First-principles data

Formula, Symmetry, Functional, Interband ε2 (3 eV), Interband ε2 (5 eV)
LaBiSe, P4/nmm, r2SCAN+rVV10, 11, 8.8